When the gas-phase reaction BiI3 + H2O → BiI2(OH) + HI is calculated with transition-state theory on CCSD(T)//ωB97M-V (remark: not checked against measurements; the saddle lies below the separated products; the barrier from the reactants' complex may be much higher), the log10 of the pseudo-first-order rate constant in s⁻¹ at 100 Pa of co-reactant and 200 °C is -6.1, the log10 of the pseudo-first-order rate constant in s⁻¹ at 100 Pa of co-reactant and 300 °C is -4.5 and the log10 of the pseudo-first-order rate constant in s⁻¹ at 100 Pa of co-reactant and 400 °C is -3.4. When the reaction RuCpEt(CO)2 → Ru(C5H5)Et(CO)* + CO* (RuCpEt(CO)2 = dicarbonyl(cyclopentadienyl)(ethyl)ruthenium) on bare Mo(110) (1.12 nm² cell, gas at 10 Pa) is calculated with transition-state theory on rev-vdW-DF2//r2SCAN+rVV10 (remark: this method missed its lab check on sticking probabilities), the base-10 logarithm of the unimolecular rate constant from the adsorbed state in s⁻¹ at 250 °C is 11.9. We ran PBEsol + Boltzmann transport with a constant mean free path on TiAl3-type NbGa$_{3}$ (cell and coordinates from the r²SCAN meta-GGA) (remark: not checked against measurements) and found that its relative resistivity change in a transverse magnetic field (orbital effect, averaged over three axes, B times mean free path of 100 T nm) is 3.3 %, its relative resistivity change in a transverse magnetic field (orbital effect, averaged over three axes, B times mean free path of 1000 T nm) is 74 %, its orbital Δρ/ρ (B ∥ I, three-axis average, Bℓ = 100 T nm) is 0.91 % and its orbital Δρ/ρ (B ∥ I, three-axis average, Bℓ = 1000 T nm) is 8.3 %. We ran LAK on r2SCAN geometries on a Zn atom (bonded to 4 O; 3.96 Å from the defect) at interstitial H (charge -1; as H on metal; nearest metals Ga at 1.5 Å, In at 2.3 Å, Zn at 2.5 Å, Zn at 2.5 Å and Zn at 3.1 Å) in amorphous indium gallium zinc oxide with an atomic ratio of In:Ga:Zn = 1:1:4 (remark: such values missed their lab check; a learned potential made the glass; usually not the lowest form at this charge; includes a lasting rearrangement of the glass) and found that its ⁶⁷Zn C_Q is 16.5 MHz. We ran LAK on r2SCAN geometries on an O atom (bonded to 2 In, 1 Ga and 1 Zn at 2.05 to 2.13 Å) in amorphous indium gallium zinc oxide with an atomic ratio of In:Ga:Zn = 5:1:3 (undefected host, quenched structure no. 3) (remark: such values missed their lab check; a learned potential made the glass) and found that its electric quadrupole coupling constant C_Q of the O-17 nucleus is 2.63 MHz. We ran optB88-vdW on rev-vdW-DF2 geometries on an ordered monolayer of the thiol C2H6S (R-SH → RS* + ½ H2, R = ethyl) on unmodified silver (111) (molecular coverage 5.56 nm⁻², 2 per periodic cell) (remark: this kind of calculation missed its lab check; without the metal adatoms that real thiolates bind; such changes were mostly too negative; noisy by about 0.05 eV) and found that its work function shift relative to the uncoated surface is -0.58 eV. We ran transition-state theory on r2SCAN+rVV10 on tetrakis(dimethylamido)hafnium adsorbed on a full inhibitor layer of 3-hexyne (bound by hexyne + H* → C6H11*; 2.5 per nm²) on amorphous HfO2 with 6.7 OH per nm² (1.19 nm² cell, gas at 10 Pa) (remark: not checked against measurements; one patch of a glass that a learned potential made; with estimated vibrations) and found that its log10 θ$_{eq}$ of the intact molecule at 250 °C, neglecting reactions is -8.7. When the reaction O-H* + Hf(NEtMe)4 → O-Hf(NEtMe)3* + HNEtMe (Hf(NEtMe)4 = tetrakis(ethylmethylamido)hafnium) at a full inhibitor layer of (dimethylamino)trimethylsilane (bound by SiMe3(NMe2) + H* → SiC3H9* + C2H7N; 2.8 per nm²), less one molecule per cell, on a-SiO$_{2}$ with a surface OH coverage of 4.1 per nm² (supercell area of 1.45 nm²) is calculated with optB88-vdW//r2SCAN+rVV10 (remark: not checked against measurements; one patch of a glass that a learned potential made; the slab has a lower form), the reaction energy to the adsorbed products, relative to the separated reactants is -2.03 eV and the reaction energy from the separated reactants to the separated products is -1.21 eV. We ran ωB97M-V//ωB97X-D3(BJ) on the gas-phase dissociation IrMe2⁻ → IrMe + CH3⁻ (remark: not checked against measurements; a ground state's spin is unsure) and found that its dissociation energy D_0 is 3.41 eV. When O-vacancy-assisted migration of O-site Cl in rutile tin dioxide (space group P4$_{2}$/mnm) (path: the lowest for long-range travel, charge +3) is calculated with hybrid DFT (HSE06) (remark: a rival form or path lies close; not checked against measurements), the migration volume (positive if pressure raises the barrier) is 0.5 Å³, the rate of change of the diffusion barrier with equibiaxial tensile strain in the (001) plane is 35 meV/%, the (∂E$_{m}$/∂ε)_min over orientations, uniaxial stress along [100], tension positive is -13 meV/% and the upper limit over orientations of the slope of hopping barrier versus tensile strain, uniaxial loading along [100] is 28 meV/%. We ran RPBE//rev-vdW-DF2 on cyclo[CCHCHCH(O)CHCH]_ad + O_ad → cyclo[CCCHCH(O)CHCH]_ad + OH_ad on the (10$\bar{1}$5) surface of Ru (remark: not checked against measurements) and found that its energy of reaction with all species adsorbed separately is 0.40 eV. We ran DFT (r2SCAN) on Mn5Si3-type Y$_{5}$Si$_{3}$ (cell and coordinates from the r²SCAN meta-GGA) and found that its G/A (ballistic) across (0001) is 0.199 ×10¹⁵ S/m², its G/A (ballistic) across (10$\bar{1}$0) is 0.162 ×10¹⁵ S/m², its G/A (ballistic) across (11$\bar{2}$0) is 0.161 ×10¹⁵ S/m² and its G/A (ballistic) across (10$\bar{1}$1) is 0.193 ×10¹⁵ S/m². We ran DFT (PBEsol) on Ca on Ga's site in zinc-blende GaAs (space group F-43m) (charge -1) (remark: from a small supercell, whose images affect the defect strongly) and found that its on-site IFC of Ca (isotropic) is 7.5 eV/Å². We ran ωB97X-D3(BJ) on gaseous C2H⁺ (triplet, cation of: ethynyl radical) and found that its interatomic distance d(C-C) is 1.249 Å, its R_C–H is 1.086 Å and its C-C-H angle is 180 degrees. When the aqueous cleavage of the In-O bond of In(OH)2(H2O)-OZn(OH)(H2O)2 (a cluster model of an oxide of In, Ga, Zn or Sn, such as IGZO or ITO) by oxalic acid (3 further explicit waters, etchant at 1 mol/L, an alternative to the lowest path found, a path on which the metal first binds the new group) is calculated with ωB97M-V/SMD//B3LYP-D4 (remark: this method missed its lab check; the metal has fewer neighbors than in many solids, so may react far more easily than its film; the metal may hold too few waters; ωB97M-V's barriers on metals are below measured ones; forms with a further bridge, which can be much lower, were left out), the largest free energy barrier at 25 °C measured from the reactants or any preceding minimum is 48.0 kJ/mol. When CsCl-type nickel monoaluminide is calculated with RPBE, the unit-cell parameter a is 2.917 Å. As measured, NiAl (Pm-3m) has a = 2.88 Å (B2, kappa-iii precipitate in cast nickel-aluminium bronze). We ran DFT (r2SCAN) on a P dopant on a Si site next to a C dopant on a N site in beta-silicon nitride (q = 0, 3-fold coordinated N site, host N–Si bond lengths 1.73–1.74 Å) and found that its N Bader charge (mean of 2 atoms, 2.1 Å from defect centre) is -2.25 e, its atoms-in-molecules (AIM) charge of one nitrogen atom 2.2 Å from the defect's center is -2.24 e, its atoms-in-molecules (AIM) charge of one silicon atom 2.3 Å from the defect's center is 3.03 e, its atoms-in-molecules (AIM) charge of one silicon atom 2.4 Å from the defect's center is 3.03 e, its N Bader charge (mean of 2 atoms, 3.0 Å from defect centre) is -2.32 e and its atoms-in-molecules (AIM) charge of one silicon atom 3.0 Å from the defect's center is 3.08 e. When a surface Rh atom (bonded to 9 Rh, and to Ta of the adsorbate; 0.2 Å above the adsorbate-free surface's top heavy atom) beside reacted Ta(NMe2)5 (split into C8H24N4Ta (on Rh) and C2H6N (on Rh)) on bare Rh(111) (coverage 1.01 per nm²) is calculated with RPBE ΔSCF on r2SCAN+rVV10 geometries (remark: its lab check passed, but had no case like this; other products may be lower), the Fermi-referenced Rh 3d5/2 XPS binding energy calibrated to a single measured peak is 307.10 eV and the Rh 3d5/2 binding energy shift relative to the substrate peak is -0.12 eV. When the aqueous reaction H9FN6Si4 (SMILES F[Si]12N[SiH]3N[SiH](N[SiH](N3)N1)N2) + H3PO4 → H12FN6O4PSi4 (SMILES N[SiH]1N[SiH]2N[SiH](N1)N[Si](F)(OP(=O)(O)O)N2) (undissociated molecules at 1 mol/L in pure water, no explicit solvent) is calculated with PBE0-D3(BJ)/SMD//B3LYP-D4 (remark: checked against only a few measurements), the free energy of reaction ΔG$_{r}$ (T = 25 °C) is -142.2 kJ/mol. We ran transition-state theory on rev-vdW-DF2//r2SCAN+rVV10 on the reaction BuSH → SBu* + H* (by S-H scission; BuSH = butanethiol) on bare TiC(100) (1.21 nm² cell, gas at 10 Pa) (remark: this method missed its lab check on sticking probabilities) and found that its Arrhenius activation energy of the reaction from the adsorbed state at 250 °C is 0.22 eV, its base-10 logarithm of the unimolecular rate constant from the adsorbed state in s⁻¹ at 250 °C is 10.5, its log10 k$_{r}$ (reverse reaction, k$_{r}$ in s⁻¹) at 250 °C is 5.2 and its log10(forward TOF / s⁻¹) at 250 °C, without the back reaction is 4.4. We ran LAK ΔSCF on r2SCAN geometries on an In atom (with a share of the trapped electrons; neighbours O at 2.09, 2.10, 2.17 and 2.62 Å; nearest metal In at 2.73 Å; 3.89 Å from the defect) at an O vacancy holding one H (charge -1; as H on metal; the missing O was bonded to 1 Ga and 3 Zn; nearest metals Zn at 1.7 Å, Zn at 1.8 Å, Zn at 2.3 Å, Ga at 2.8 Å and In at 3.5 Å) in amorphous In-Ga-Zn oxide (In:Ga:Zn = 1:2:1) (remark: not checked against measurements; a learned potential made the glass; metals trap two of the electrons, and in HSE06 such forms are almost never as stable as charge +1; without the cell's charged background, about 0.2 eV higher per unit of positive charge) and found that its ΔBE(In 3d) relative to the In mean in the defect-free film is -0.50 eV. When the aqueous cleavage of the Si-O bond of Si(OH)3-OH by HF2⁻ with NH4⁺ (reactants plus 3 explicit H2O, preformed etchant complex conc. 1 M, associative mechanism) is calculated with LC-ωPBE-D3(BJ)/SMD//B3LYP-D4 (remark: this method missed its lab check), the largest free energy barrier at 25 °C measured from the reactants or any preceding minimum is 50.5 kJ/mol and the base-10 logarithm of the per-bond Eyring rate in s⁻¹ at 25 °C and a pre-associated etchant concentration of 1 mol L⁻¹ is 3.9. When the reaction Zr(NMe2)4 → C8H23N4Zr* + H* (by C-H scission; Zr(NMe2)4 = tetrakis(dimethylamido)zirconium) at a full inhibitor layer of butanethiol (bound by BuSH → C4H9S* + ½ H2; 6.1 per nm²), less one molecule per cell, on bare Cu(111) (1.48 nm² cell) is calculated with r2SCAN+rVV10, the Bader atomic charge of the Cu atom taking part in the reaction, at the transition state is 0.29 e, the Bader atomic charge of the C atom taking part in the reaction, at the transition state is 0.56 e and the Bader atomic charge of the H atom taking part in the reaction, at the transition state is -0.28 e. When complex of one oxygen vacancy and 2 hydrogen atoms near the a-HfO$_{2}$/a-InGa$_{3}$Zn$_{2}$O$_{8}$ interface (depth in a-InGa$_{3}$Zn$_{2}$O$_{8}$ = 2.5 Å, relative to interface 1) is calculated with hybrid DFT (HSE06) (remark: one site in one model; includes a wider rearrangement of the stack; a lower structure may be missing; the passivant doesn't stay bonded at the defect; not checked against measurements), the E$_{bind}$ (>0 if bound) with respect to 2 separate H_i at 4.9 Å inside a-InGa$_{3}$Zn$_{2}$O$_{8}$, E$_{F}$ at the a-InGa$_{3}$Zn$_{2}$O$_{8}$ valence-band maximum is -0.17 eV and the binding energy, positive = bound, referenced to 2 separate H interstitial atoms 4.9 Å into the amorphous InGa$_{3}$Zn$_{2}$O$_{8}$, at E$_{F}$ = E$_{mid}$(a-InGa$_{3}$Zn$_{2}$O$_{8}$) is -0.17 eV.